Simulation summary

## SrCu2O4 [#88], (110) face, terminated by half a plane of Cu over O
r2SCAN results
energy of filled surface states above the top of the valence band: 0.69 eV
directionally averaged tensile surface stress: 0.8 N/m

## Ti4PtC2 [#63]
r2SCAN results
Pt-site V_zz: -27.7 ×10²¹ V/m²
quadrupole asymmetry parameter for platinum: 0.86